Simulation summary

We ran HSE06 on calcium zirconate (No. 148) and found that its optical dielectric constant is 3.61, its refractive index is 1.90, its refractive index anisotropy (Δn) is 0.116, its R (below Eg) is 0.097 and its αe is 7.59 Å³ per formula unit. As measured, CaZrO3 (orthorhombic perovskite, Pnma) has a refractive index of 2.06 (at 589 nm, greatest principal value).

We ran HSE06 on InSb4F13 (I-4) and found that its optical dielectric constant is 2.77, its refractive index is 1.66, its refractive index anisotropy (Δn) is 0.029, its R (below Eg) is 0.062 and its αe is 26.4 Å³ per formula unit.